First-principles data

bare, unpassivated (0001) surface of the α polymorph of Al2O3, Cl atom (bonded to Al of the surface) of reacted BCl3 (split into BCl2 (on Al and O) and Cl (on Al)), at a coverage of 0.73/nm² / PBEsol ΔSCF on r2SCAN+rVV10 geometries (remark: its lab check passed, but had no case like this; other products may be lower) / core-level Cl 2p3/2 binding energy (from the vacuum level of the adsorbate-free surface, calibrated to one measured line): 203.34 eV
am-SiO2 with a surface OH concentration of 4.1 per nm², Cl atom (bonded to Ta; Cl-Ta 2.26 Å) of intact adsorbed TaCl5, at a coverage of 0.69/nm² / PBEsol ΔSCF on r2SCAN+rVV10 geometries (remark: its lab check passed, but had no case like this; one small patch, and a learned potential made the glass; the surface is metastable, as it has a lower form) / core-level Cl 2p3/2 binding energy (from the vacuum level of the adsorbate-free surface, calibrated to one measured line): 205.01 eV
pristine (001) facet of C54-type TiSi2, Cl atom (bonded to Ti of the surface) of reacted TiCl4 (split into Cl3Ti (on Si and Ti) and Cl (on Ti)), at a coverage of 0.64/nm² / RPBE ΔSCF on r2SCAN+rVV10 geometries (remark: its lab check passed, but had no case like this; the thin slab distorts; the surface is metastable, as it has a lower form; other products may be lower) / core-level Cl 2p3/2 binding energy (from the Fermi level, calibrated to one measured line): 198.09 eV
am-HfO2 with a surface OH concentration of 6.7 per nm², Cl atom (in Cl3Hf; bonded to Hf, and to Hf of the surface) of the adsorbed product of the step O-H* + HfCl4 → O-HfCl3* + HCl, at a coverage of 0.84/nm² / HSE06 ΔSCF on r2SCAN+rVV10 geometries (remark: its lab check passed, but had no case like this; one small patch, and a learned potential made the glass; the product may have lower forms) / core-level Cl 2p3/2 binding energy (from the vacuum level of the adsorbate-free surface, calibrated to one measured line): 203.29 eV
clean TiN(100) surface, Cl atom (bonded to Mo, and to Ti of the surface; one of 4 alike) of intact adsorbed MoCl5, at a coverage of 0.86/nm² / PBEsol ΔSCF on r2SCAN+rVV10 geometries (remark: its lab check passed, but had no case like this; may be in another magnetic state) / core-level Cl 2p3/2 binding energy (from the Fermi level, calibrated to one measured line): 198.72 eV
bare Al(111), Cl atom (bonded to Ti, and to Al of the surface; one of 2 alike) of intact adsorbed TiCl4, coverage 0.91 per nm² / PBEsol ΔSCF on r2SCAN+rVV10 geometries (remark: its lab check passed, but had no case like this) / core-level Cl 2p3/2 binding energy (from the Fermi level, calibrated to one measured line): 198.89 eV
unpassivated germanium (100) in the p(2×2) tilted-dimer structure, Cl atom (bonded to Hf, and to Ge of the surface) of intact adsorbed HfCl4, at a coverage of 0.78/nm² / HSE06 ΔSCF on r2SCAN+rVV10 geometries (remark: its lab check passed, but had no case like this) / core-level Cl 2p3/2 binding energy (from the vacuum level of the adsorbate-free surface, calibrated to one measured line): 204.06 eV
Ru(0001)-p(2×2)-O (θ = 1/4, hcp sites), Cl atom (bonded to Mo; one of 2 alike) of intact adsorbed MoOCl4, at a coverage of 0.99/nm² / PBEsol ΔSCF on r2SCAN+rVV10 geometries (remark: its lab check passed, but had no case like this; at best metastable, as a reacted form is lower) / core-level Cl 2p3/2 binding energy (from the Fermi level, calibrated to one measured line): 197.63 eV
GaN(0001) with H2O adsorbed on a quarter of the first-layer Ga atoms and OH on all the others, Cl atom (in Cl3Hf; bonded to Hf; accepting an H bond from O; one of 3 alike) of the adsorbed product of the step O-H* + HfCl4 → O-HfCl3* + HCl, at a coverage of 0.95/nm² / HSE06 ΔSCF on r2SCAN+rVV10 geometries (remark: its lab check passed, but had no case like this; the slab has an unscreened polarization field; the surface is metastable, as it has a lower form; the slab's own field lowers the top's lines by roughly 0.2 eV against the substrate's; the product may have lower forms) / core-level Cl 2p3/2 binding energy (from the vacuum level of the adsorbate-free surface, calibrated to one measured line): 203.40 eV
clean AlN(10-10) surface, Cl atom (bonded to Al of the surface) of the adsorbed product of the step MoO2Cl2 → MoO2Cl* + Cl*, at a coverage of 1.08/nm² / r2SCAN ΔSCF on r2SCAN+rVV10 geometries (remark: its lab check passed, but had no case like this; the product may have lower forms) / core-level Cl 2p3/2 binding energy (from the vacuum level of the adsorbate-free surface, calibrated to one measured line): 203.60 eV
clean Cu(111), Cl atom (in Al2Cl5; bonded to 2 Al) of reacted Al2Cl6 (split into Al2Cl5 (on Cu) and Cl (on Cu)), at a coverage of 1.14/nm² / r2SCAN ΔSCF on r2SCAN+rVV10 geometries (remark: its lab check passed, but had no case like this; other products may be lower) / core-level Cl 2p3/2 binding energy (from the Fermi level, calibrated to one measured line): 199.78 eV
clean Rh(111), Cl atom (bonded to 3 Rh of the surface; one of 2 alike) of the adsorbed product of the step MoO2Cl* → MoO2* + Cl* (earlier: MoO2Cl2 dissociates at its bond to Cl), at a coverage of 1.01/nm² / r2SCAN ΔSCF on r2SCAN+rVV10 geometries (remark: its lab check passed, but had no case like this; the product may have lower forms) / core-level Cl 2p3/2 binding energy (from the Fermi level, calibrated to one measured line): 198.53 eV
fluorinated wurtzite ZnO(10-10), with 11.9 F per nm², Cl atom (bonded to 2 Zn of the surface) of reacted HfCl4 (split into Cl3Hf (on F, O and Zn) and Cl (on Zn)), at a coverage of 0.75/nm² / r2SCAN ΔSCF on r2SCAN+rVV10 geometries (remark: its lab check passed, but had no case like this; the surface is metastable, as it has a lower form; other products may be lower) / core-level Cl 2p3/2 binding energy (from the vacuum level of the adsorbate-free surface, calibrated to one measured line): 205.52 eV
clean a-InGaZnO4 slab, Cl atom (bonded to Ta, and to Ga of the surface) of intact adsorbed TaCl5, at a coverage of 0.86/nm² / r2SCAN ΔSCF on r2SCAN+rVV10 geometries (remark: its lab check passed, but had no case like this; one small patch, and a learned potential made the glass; partly dissociated, with a bond stretched by over 18%; a bond of the surface opens) / core-level Cl 2p3/2 binding energy (from the vacuum level of the adsorbate-free surface, calibrated to one measured line): 205.45 eV
clean Ir(111), Cl atom (bonded to 3 Ir of the surface) of reacted WCl6 (split into Cl5W (on Ir) and Cl (on Ir)), at a coverage of 0.98/nm² / r2SCAN ΔSCF on r2SCAN+rVV10 geometries (remark: its lab check passed, but had no case like this; other products may be lower) / core-level Cl 2p3/2 binding energy (from the Fermi level, calibrated to one measured line): 198.64 eV
Mo(110), with half a layer of O in threefold hollows (2×1), Cl atom (in Cl4Ta; bonded to Ta, and to 2 Mo of the surface) of reacted TaCl5 (split into Cl4Ta (on Mo and O) and Cl (on Mo)), coverage 0.89 per nm² / RPBE ΔSCF on r2SCAN+rVV10 geometries (remark: its lab check passed, but had no case like this; other products may be lower) / core-level Cl 2p3/2 binding energy (from the Fermi level, calibrated to one measured line): 198.99 eV
clean RuAl(110) surface, Cl atom (in Cl4Ta; bonded to Ta, and to Ru of the surface) of reacted TaCl5 (split into Cl4Ta (on Al and Ru) and Cl (on Al and Ru)), at a coverage of 1.00/nm² / RPBE ΔSCF on r2SCAN+rVV10 geometries (remark: its lab check passed, but had no case like this; other products may be lower) / core-level Cl 2p3/2 binding energy (from the Fermi level, calibrated to one measured line): 198.85 eV
clean GaAs(110) surface, Cl atom (bonded to Ga of the surface) of the adsorbed product of the step MoO2Cl2 → MoO2Cl* + Cl*, at a coverage of 0.74/nm² / r2SCAN ΔSCF on r2SCAN+rVV10 geometries (remark: its lab check passed, but had no case like this; the product may have lower forms) / core-level Cl 2p3/2 binding energy (from the vacuum level of the adsorbate-free surface, calibrated to one measured line): 202.94 eV
gaseous dichlorodioxochromium (CrO2Cl2), Cl atom (bonded to Cr; one of 2 alike), isolated, in vacuum / r2SCAN ΔSCF on r2SCAN+rVV10 geometries / core-level Cl 2p3/2 binding energy (from the vacuum level, calibrated to one measured line): 206.48 eV / core-level Cl 2p3/2 binding-energy shift (relative to Cl bonded to H in gaseous HCl): -0.91 eV / initial-state part of the Cl 2p3/2 shift (relative to Cl bonded to H in gaseous HCl): 0.73 eV / final-state (screening) part of the Cl 2p3/2 shift (relative to Cl bonded to H in gaseous HCl): -1.64 eV
bare β-Si3N4(0001), Cl atom (bonded to Si of the surface; one of 3 alike) of reacted AlCl3 (split into Al (on N) and 3 × Cl (on Si)), coverage 0.67 per nm² / PBEsol ΔSCF on r2SCAN+rVV10 geometries (remark: its lab check passed, but had no case like this; the surface is metastable, as it has a lower form; other products may be lower) / core-level Cl 2p3/2 binding energy (from the vacuum level of the adsorbate-free surface, calibrated to one measured line): 205.11 eV
bare NiSi(010), in the setting Pnma, whose b is the shortest axis, Cl atom (bonded to Si of the surface) of adsorbed atomic Cl, coverage 0.89 per nm² / r2SCAN ΔSCF on r2SCAN+rVV10 geometries (remark: its lab check passed, but had no case like this; the thin slab distorts; the surface is metastable, as it has a lower form) / core-level Cl 2p3/2 binding energy (from the Fermi level, calibrated to one measured line): 198.66 eV
Si(100)-(2×1), with one OH and one H on each dimer, and every OH on the same side of the row, Cl atom (in Cl2HSi; bonded to Si; one of 2 alike) of reacted SiHCl3 (split into Cl2H2OSi (with OH from the slab, with no bond to the surface) and Cl (on Si)), coverage 0.85 per nm² / PBEsol ΔSCF on r2SCAN+rVV10 geometries (remark: its lab check passed, but had no case like this; other products may be lower) / core-level Cl 2p3/2 binding energy (from the vacuum level of the adsorbate-free surface, calibrated to one measured line): 204.60 eV
clean W(110), Cl atom (bonded to 3 W of the surface; one of 3 alike) of reacted Si2Cl6 (split into ClSi (on W), Cl2Si (on W) and 3 × Cl (on W)), at a coverage of 0.88/nm² / RPBE ΔSCF on r2SCAN+rVV10 geometries (remark: its lab check passed, but had no case like this; other products may be lower) / core-level Cl 2p3/2 binding energy (from the Fermi level, calibrated to one measured line): 199.65 eV
clean Co(0001), Cl atom (bonded to 3 Co of the surface; one of 3 alike) of reacted Si2Cl6 (split into Cl3Si2 (on Co) and 3 × Cl (on Co)), at a coverage of 1.19/nm² / r2SCAN ΔSCF on r2SCAN+rVV10 geometries (remark: its lab check passed, but had no case like this; other products may be lower) / core-level Cl 2p3/2 binding energy (from the Fermi level, calibrated to one measured line): 198.48 eV